Computed values

With r²SCAN ΔSCF on r²SCAN+rVV10 geometries, we obtain for a surface Al atom (bonded to 3 N, and to Cl of the adsorbate; level with the adsorbate-free surface's top heavy atom; Al-N 1.79 to 1.92 Å, Al-adsorbate Cl 2.51 Å) beside reacted AlCl3 (split into AlCl2 (on Al and N) and Cl (on Al)) on bare AlN(10-10) (coverage 1.08 per nm²) (remark: its lab check passed, but had no case like this; its calibration, in a metal, may not carry over; other products may be lower) a core-level Al 2p3/2 binding energy (from the vacuum level of the adsorbate-free surface, calibrated to one measured line) of 78.27 eV.
With PBEsol at r²SCAN's lattice, we obtain for the Sn_Si-H_i associate in α-quartz SiO2 (P3_221) (charge -1, C1 symmetry, local vibrational mode: the highest of 2, mainly a stretch of O-H) (remark: rough, as the stretch pulls hard on its neighbours) a harmonic wavenumber (72-site cell, one k-point) of 2862 cm-1.
Calculations on the Co_Ti defect in TiSi2 (Fddd) (Δμi ≤ 0 and vacancy E_f ≥ 0 as the only bounds on the rich limits, no limits from other compounds) with RPBE on r²SCAN geometries (remark: not checked against measurements) yield a solution energy (Ti-rich, Co from bulk Co) of 1.70 eV and a solution energy (Si-rich, Co from bulk Co) of 0.15 eV.
Calculations on LaPdCd2 (Cmcm) (r2SCAN cell and atomic positions, with b > c > a) with r²SCAN + spin-orbit coupling + Boltzmann transport with a constant mean free path (remark: not checked against measurements) yield a transverse orbital magnetoresistance Δρ/ρ (averaged over three axes, with field times mean free path at 100 T nm) of 2.8 %, a transverse orbital magnetoresistance Δρ/ρ (averaged over three axes, with field times mean free path at 1000 T nm) of 78 %, a longitudinal orbital magnetoresistance Δρ/ρ (averaged over three axes, with field times mean free path at 100 T nm) of 1.1 % and a longitudinal orbital magnetoresistance Δρ/ρ (averaged over three axes, with field times mean free path at 1000 T nm) of 22 %.
With hybrid DFT (HSE06), we obtain for the C_Si-V_Si associate in Si (lowest formation energy configuration for each q) (remark: the spin is unsure; it may have changed its form) a transition level above the valence band top at -1% strain under uniaxial stress along [110] in the most favourable orientation (+1/0) of 0.077 eV.
With DFT (r2SCAN), we obtain for NiSi2 (Fm-3m) (DFT-r2SCAN optimised crystal structure) a ballistic conductance per area (across the (001) plane) of 0.509 ×10¹⁵ S/m², a ballistic conductance per area (across the (110) plane) of 0.539 ×10¹⁵ S/m² and a ballistic conductance per area (across the (111) plane) of 0.572 ×10¹⁵ S/m².
With PBEsol on HSE06 geometries, we obtain for C on Si's site next to a vacancy of Si in 4H-SiC (P63mc) (4H polytype, charge -2, spin 1, on the hexagonal site of Si and the quasi-cubic site of Si, about C1 symmetry, nucleus: Si with 4 C at 1.87 to 1.91 Å, 1.89 Å from the atom with the most spin, mean of 2 alike) a net spin on the atom (in its Voronoi cell) of 0.012 electrons.
With DFT (r2SCAN), we obtain for a Zn atom (bonded to 4 O; 3.65 Å from the defect) at an O vacancy (charge 0; the missing O was bonded to 1 In and 3 Zn; nearest metals Zn at 1.7 Å, Zn at 1.9 Å, In at 2.2 Å, Zn at 2.4 Å and Zn at 3.1 Å) in amorphous indium zinc oxide with an atomic In:Zn ratio of 1:3 (remark: such values missed their lab check; a learned potential made the glass; it may ionize in a larger cell) a quadrupole coupling C_Q of ⁶⁷Zn of 40.9 MHz and a field-gradient asymmetry η of 0.44.